Computed values

We ran RPBE//r2SCAN+rVV10 on the etch step (*Si)2SiCl2 + Cl2(g) → (*Si)SiCl3 + *SiCl (Cl2 breaking the Si-Si back bond; once the site has reacted with 1 HCl) on Si(111):H with one H per top Si (periodic surface cell, 1.15 nm² in area) (remark: not checked against measurements; a ligand bridges two atoms, which the equation doesn't show; other bonds change too) and found that its reaction energy referenced to the separated reactants is -0.12 eV. We ran r2SCAN on r2SCAN+rVV10 geometries on a surface O atom (bonded to Si, and to Mo of the adsorbate; 0.3 Å below the adsorbate-free surface's top heavy atom) beside the adsorbed product of the step O-MoCl3(OH)* + H2O → O-MoCl2(OH)2* + HCl (earlier: MoCl5 binds at O-H and loses Cl as HCl, then H2O replaces the grafted group's Cl with OH, releasing HCl) on α-cristobalite SiO2(101) with 4.9 single silanols per nm² (coverage 0.61 per nm²) (remark: the product may have lower forms) and found that its Bader effective charge of oxygen in the ground state is -1.28 e and its atoms-in-molecules (AIM) charge on O with the core vacancy present and its charge counted is -0.79 e. When Al(C2H5)3(ads) → Al(C2H5)2(ads) + C2H5(ads) on mixed-terminated (Al/Co) CoAl(110) is calculated with rev-vdW-DF2 (remark: this method missed its lab check; no saddle, as the path falls straight to the products; the top lies below the separated reactants or products), the barrier along the proposed path, relative to the adsorbed reactant is -0.06 eV and the maximum energy along the proposed reaction path, relative to the gas-phase reactant is -1.75 eV. When the second transition state in the aqueous cleavage of the Ge-S bond of Ge(OH)3-SGeH3 (a cluster model of sulfur-passivated germanium) by HF2⁻ (3 further explicit waters, etchant at 1 mol/L, associative path; at this point: Ge-S breaks) is calculated with B3LYP-D4/C-PCM, the distance between the central Ge and the leaving S is 3.206 Å and the imaginary-mode frequency νi (magnitude) is 66 1/cm. We ran ωB97X-D3(BJ) on the product adduct in the gas-phase ligand-exchange reaction of Rh(CH2CHCH2)3 with SiCl4 to give Rh(CH2CHCH2)2Cl and SiCl3CH2CHCH2 (total electron spin 0) and found that its interatomic distance R(Rh-C) for the bond cleaved during the reaction is 2.33 Å, its Mayer bond order of the reaction's scissile Rh–C bond is 0.82, its interatomic distance R(Si-Cl) for the bond cleaved during the reaction is 4.79 Å, its Mayer bond order of the reaction's scissile Si–Cl bond is 0.00, its Rh–Cl separation for the bond created by the reaction is 2.43 Å and its Mayer bond order of the Rh–Cl bond formed in the reaction is 0.74. When polar Pca2₁ HfO2 containing Fe on 18.8% of cation sites together with compensating O-site vacancies on 4.69% of O sites (mechanically free, single Hf26Fe6O61 SQS, monodomain, long axis as 1, polarization as 3, sign of P taken from the fluorite reference) is calculated with r2SCAN+rVV10 (remark: not checked against measurements), the e33 piezoelectric coefficient is -1.52 C/m², the e31 piezoelectric coefficient is -1.63 C/m², the e32 piezoelectric coefficient is -1.43 C/m², the e15 piezoelectric coefficient is -0.11 C/m² and the e24 piezoelectric coefficient is 0.53 C/m². We ran r2SCAN with semicore states on an In atom (bonded to 6 O at 2.07 to 2.35 Å) in melt-quenched amorphous InGaZnO4 (quench rate 270 K/ps) (undefected host, quenched structure no. 6) (remark: such values missed their lab check, which had only other elements; a learned potential made the glass) and found that its ¹¹⁵In quadrupole coupling C_Q (eQV_zz/h) is 306 MHz. When the reaction SiH3(NiPr2) → SiH2(NiPr2)* + H* (SiH3(NiPr2) = (diisopropylamino)silane) at a full inhibitor layer of butanethiol (bound by BuSH → C4H9* + S* + ½ H2; 2.7 per nm²), less one molecule per cell, on bare tungsten(110) (1.48 nm² of surface per supercell) is calculated with rev-vdW-DF2//r2SCAN+rVV10 (remark: not checked against measurements; from a constrained structure, not a true saddle), the transition-state energy relative to the separated reactants is -2.67 eV and the ΔE‡ (from the adsorbed state) is 0.10 eV.